| compound | symmetry | system | method | remark | result |
|---|---|---|---|---|---|
| copper niobium oxide (CuNb13O33) | C2/m | conduction electrons | HSE06+SOC | - | Seebeck coefficient α for a doping density of 1e+18/cm³ at 300 K -519 μV/K; Seebeck coefficient α for a doping density of 1e+19/cm³ at 300 K -320 μV/K; Seebeck coefficient α for a doping density of 1e+20/cm³ at 300 K -119 μV/K; Seebeck coefficient α for a doping density of 1e+21/cm³ at 300 K -24 μV/K |
| Tl3NbS4 | I-43m | electrons | HSE06+SOC | - | Seebeck coefficient α for a doping density of 1e+18/cm³ at 300 K -487 μV/K; Seebeck coefficient α for a doping density of 1e+19/cm³ at 300 K -292 μV/K; Seebeck coefficient α for a doping density of 1e+20/cm³ at 300 K -122 μV/K; Seebeck coefficient α for a doping density of 1e+21/cm³ at 300 K -59 μV/K |
| C12H18BaN8O10 | C2 | electrons | HSE06+SOC | The electrons are so heavy that they may hop rather than move in bands, which the calculation assumes | Seebeck coefficient α for a doping density of 1e+18/cm³ at 300 K -710 μV/K; Seebeck coefficient α for a doping density of 1e+19/cm³ at 300 K -512 μV/K; Seebeck coefficient α for a doping density of 1e+20/cm³ at 300 K -314 μV/K; Seebeck coefficient α for a doping density of 1e+21/cm³ at 300 K -124 μV/K |
| lead phosphide (PbP7) | P21/c | valence-band holes | HSE06+SOC | - | Seebeck coefficient α for a doping density of 1e+18/cm³ at 300 K 454 μV/K; Seebeck coefficient α for a doping density of 1e+19/cm³ at 300 K 264 μV/K; Seebeck coefficient α for a doping density of 1e+20/cm³ at 300 K 109 μV/K; Seebeck coefficient α for a doping density of 1e+21/cm³ at 300 K 16 μV/K |
| copper tantalum fluoride (CuTaF6) | R-3 | valence-band holes | r2SCAN+SOC | The undoped crystal's own electrons and holes change the coefficient by 10 μV/K or more up to 10¹⁹ per cm³ at 900 K, and the second set's often at heavier doping and lower temperature too. Those values hang on the gap, and on giving electrons and holes the same relaxation time. r2SCAN usually makes a gap too narrow. HSE06 gives these bands a gap of 2.69 eV; The holes are so heavy that they may hop rather than move in bands, which the calculation assumes | Seebeck coefficient α for a doping density of 1e+18/cm³ at 300 K 861 μV/K; Seebeck coefficient α for a doping density of 1e+19/cm³ at 300 K 662 μV/K; Seebeck coefficient α for a doping density of 1e+20/cm³ at 300 K 464 μV/K; Seebeck coefficient α for a doping density of 1e+21/cm³ at 300 K 265 μV/K |
| O8SiSn6 | P63mc | conduction electrons | r2SCAN+SOC | - | Seebeck coefficient α for a doping density of 1e+18/cm³ at 300 K -499 μV/K; Seebeck coefficient α for a doping density of 1e+19/cm³ at 300 K -304 μV/K; Seebeck coefficient α for a doping density of 1e+20/cm³ at 300 K -138 μV/K; Seebeck coefficient α for a doping density of 1e+21/cm³ at 300 K -28 μV/K |
| Au2BaS3SeSn | P1 | valence-band holes | HSE06+SOC | - | Seebeck coefficient α for a doping density of 1e+18/cm³ at 300 K 432 μV/K; Seebeck coefficient α for a doping density of 1e+19/cm³ at 300 K 239 μV/K; Seebeck coefficient α for a doping density of 1e+20/cm³ at 300 K 80 μV/K |
| As4Hf2NiPd3Zr | Pm | conduction electrons | HSE06+SOC | - | Seebeck coefficient α for a doping density of 1e+18/cm³ at 300 K -3 μV/K; Seebeck coefficient α for a doping density of 1e+19/cm³ at 300 K -3 μV/K; Seebeck coefficient α for a doping density of 1e+20/cm³ at 300 K -6 μV/K; Seebeck coefficient α for a doping density of 1e+21/cm³ at 300 K -17 μV/K |
| Na2SeO4 | Fddd | electrons | r2SCAN+SOC | - | Seebeck coefficient α for a doping density of 1e+18/cm³ at 300 K -412 μV/K; Seebeck coefficient α for a doping density of 1e+19/cm³ at 300 K -221 μV/K; Seebeck coefficient α for a doping density of 1e+20/cm³ at 300 K -73 μV/K |
| Hf3ZrO8 | P-1 | holes | HSE06+SOC | - | Seebeck coefficient α for a doping density of 1e+18/cm³ at 300 K 678 μV/K; Seebeck coefficient α for a doping density of 1e+19/cm³ at 300 K 480 μV/K; Seebeck coefficient α for a doping density of 1e+20/cm³ at 300 K 287 μV/K; Seebeck coefficient α for a doping density of 1e+21/cm³ at 300 K 110 μV/K |
| ordered InTe0.5S2.5 | P1 | valence-band holes | r2SCAN+SOC | - | Seebeck coefficient α for a doping density of 1e+18/cm³ at 300 K 716 μV/K; Seebeck coefficient α for a doping density of 1e+19/cm³ at 300 K 517 μV/K; Seebeck coefficient α for a doping density of 1e+20/cm³ at 300 K 321 μV/K; Seebeck coefficient α for a doping density of 1e+21/cm³ at 300 K 132 μV/K |
| Cl3H3NSc | P-1 | valence-band holes | r2SCAN+SOC | - | Seebeck coefficient α for a doping density of 1e+18/cm³ at 300 K 634 μV/K; Seebeck coefficient α for a doping density of 1e+19/cm³ at 300 K 436 μV/K; Seebeck coefficient α for a doping density of 1e+20/cm³ at 300 K 242 μV/K; Seebeck coefficient α for a doping density of 1e+21/cm³ at 300 K 84 μV/K |
| orthorhombic ZnGeN2 | Pna21 | holes | r2SCAN+SOC | - | Seebeck coefficient α for a doping density of 1e+18/cm³ at 300 K 568 μV/K; Seebeck coefficient α for a doping density of 1e+19/cm³ at 300 K 373 μV/K; Seebeck coefficient α for a doping density of 1e+20/cm³ at 300 K 201 μV/K; Seebeck coefficient α for a doping density of 1e+21/cm³ at 300 K 87 μV/K |
| Mo-Al compound MoAl5 | P6322 | valence-band holes | r2SCAN+SOC | The undoped crystal's own electrons and holes change the coefficient by 10 μV/K or more up to 10²¹ per cm³ at 300 K, up to 10²¹ at 600 K and up to 10²¹ at 900 K, and the second set's often at heavier doping and lower temperature too. Those values, of which some even have their sign reversed, hang on the overlap, and on giving electrons and holes the same relaxation time. HSE06 gives these bands no gap | Seebeck coefficient α for a doping density of 1e+18/cm³ at 300 K 0 μV/K; Seebeck coefficient α for a doping density of 1e+19/cm³ at 300 K 0 μV/K; Seebeck coefficient α for a doping density of 1e+20/cm³ at 300 K 0 μV/K; Seebeck coefficient α for a doping density of 1e+21/cm³ at 300 K -1 μV/K |
| AuPSi | R3m | valence-band holes | r2SCAN+SOC | The undoped crystal's own electrons and holes change the coefficient by 10 μV/K or more up to 10¹⁹ per cm³ at 900 K, and the second set's often at heavier doping and lower temperature too. Those values hang on the gap, and on giving electrons and holes the same relaxation time. r2SCAN usually makes a gap too narrow. HSE06 gives these bands a gap of 1.34 eV | Seebeck coefficient α for a doping density of 1e+18/cm³ at 300 K 726 μV/K; Seebeck coefficient α for a doping density of 1e+19/cm³ at 300 K 528 μV/K; Seebeck coefficient α for a doping density of 1e+20/cm³ at 300 K 332 μV/K; Seebeck coefficient α for a doping density of 1e+21/cm³ at 300 K 148 μV/K |
| thallium neodymium sulfide (TlNdS2) | R-3m | valence-band holes | r2SCAN+SOC | - | Seebeck coefficient α for a doping density of 1e+18/cm³ at 300 K 365 μV/K; Seebeck coefficient α for a doping density of 1e+19/cm³ at 300 K 179 μV/K; Seebeck coefficient α for a doping density of 1e+20/cm³ at 300 K 55 μV/K |
| InVO4 | I41/amd | holes | r2SCAN+SOC | - | Seebeck coefficient α for a doping density of 1e+18/cm³ at 300 K 677 μV/K; Seebeck coefficient α for a doping density of 1e+19/cm³ at 300 K 479 μV/K; Seebeck coefficient α for a doping density of 1e+20/cm³ at 300 K 282 μV/K; Seebeck coefficient α for a doping density of 1e+21/cm³ at 300 K 106 μV/K |
| copper tin telluride (Cu2SnTe3) | Imm2 | conduction electrons | r2SCAN+SOC | The undoped crystal's own electrons and holes change the coefficient by 10 μV/K or more up to 10²⁰ per cm³ at 300 K, up to 10²⁰ at 600 K and up to 10²⁰ at 900 K, and the second set's often at heavier doping and lower temperature too. Those values hang on the overlap, and on giving electrons and holes the same relaxation time. r2SCAN can close a real gap. HSE06 gives these bands no gap | Seebeck coefficient α for a doping density of 1e+18/cm³ at 300 K 0 μV/K; Seebeck coefficient α for a doping density of 1e+19/cm³ at 300 K -1 μV/K; Seebeck coefficient α for a doping density of 1e+20/cm³ at 300 K -11 μV/K; Seebeck coefficient α for a doping density of 1e+21/cm³ at 300 K -38 μV/K |
| S2Se | P1 | conduction electrons | r2SCAN+SOC | - | Seebeck coefficient α for a doping density of 1e+18/cm³ at 300 K -492 μV/K; Seebeck coefficient α for a doping density of 1e+19/cm³ at 300 K -297 μV/K; Seebeck coefficient α for a doping density of 1e+20/cm³ at 300 K -131 μV/K; Seebeck coefficient α for a doping density of 1e+21/cm³ at 300 K -61 μV/K |
| bismuth indium sulfide (BiInS) | C2/m | conduction electrons | HSE06+SOC | - | Seebeck coefficient α for a doping density of 1e+18/cm³ at 300 K -303 μV/K; Seebeck coefficient α for a doping density of 1e+19/cm³ at 300 K -134 μV/K; Seebeck coefficient α for a doping density of 1e+20/cm³ at 300 K -42 μV/K |
| pyrochlore Hf2La2O7 | - | conduction electrons | r2SCAN+SOC | - | Seebeck coefficient α for a doping density of 1e+18/cm³ at 300 K -791 μV/K; Seebeck coefficient α for a doping density of 1e+19/cm³ at 300 K -593 μV/K; Seebeck coefficient α for a doping density of 1e+20/cm³ at 300 K -395 μV/K; Seebeck coefficient α for a doping density of 1e+21/cm³ at 300 K -198 μV/K |
| BiCuF2S | Cmcm | valence-band holes | HSE06+SOC | - | Seebeck coefficient α for a doping density of 1e+18/cm³ at 300 K 478 μV/K; Seebeck coefficient α for a doping density of 1e+19/cm³ at 300 K 284 μV/K; Seebeck coefficient α for a doping density of 1e+20/cm³ at 300 K 119 μV/K; Seebeck coefficient α for a doping density of 1e+21/cm³ at 300 K 79 μV/K |
| orthorhombic Ba2SiO4 | Pnma | electrons | r2SCAN+SOC | - | Seebeck coefficient α for a doping density of 1e+18/cm³ at 300 K -453 μV/K; Seebeck coefficient α for a doping density of 1e+19/cm³ at 300 K -259 μV/K; Seebeck coefficient α for a doping density of 1e+20/cm³ at 300 K -96 μV/K; Seebeck coefficient α for a doping density of 1e+21/cm³ at 300 K -50 μV/K |
| Y3MgAlS7 | P63 | holes | HSE06+SOC | - | Seebeck coefficient α for a doping density of 1e+18/cm³ at 300 K 495 μV/K; Seebeck coefficient α for a doping density of 1e+19/cm³ at 300 K 305 μV/K; Seebeck coefficient α for a doping density of 1e+20/cm³ at 300 K 153 μV/K; Seebeck coefficient α for a doping density of 1e+21/cm³ at 300 K 40 μV/K |